Simulation summary

* C2H6Hg (space group P21/c), under +3.38% shear between [001] and [010]: HLE17 (remark: doubtful) hole mass (harmonic mean over directions) 3.168 m_e